Computed values

## orthorhombic BaSi6N8 (Imm2), under biaxial strain of -0.5% in the (100) plane
DFT-r2SCAN results
electron effective mass: 1.14 m₀

## trigonal ordered Cd2Ge0.5Si0.5O4 (P3m1)
AM05 results
electron effective mass: 0.25 m₀

## orthorhombic HfGe2SiO8 (Cmmm), under uniaxial strain of +3.6% in the [010] direction, other dimensions fixed
DFT-PBEsol results
electron effective mass: 0.31 m₀

## WMoSe2Te2 (P-6m2)
DFT (LDA) results
electron effective mass: 0.67 m₀